GdMgNi$_4$ (space group F$\bar{4}$3m) was studied in r²SCAN, where its maximum local magnetic moment equals 7.10 μB, its spontaneous magnetization equals 0.88 T, its magnitude of the spin polarization at the Fermi level equals 53 % and its FM stabilisation energy against the most favourable competing order equals 20 meV per magnetic atom.
Within r²SCAN, TlLu$_7$Y$_8$O$_{16}$(O$_2$)$_8$ (space group Cm) is found to have a G-modulus of 68 GPa and a Young's modulus of 179 GPa.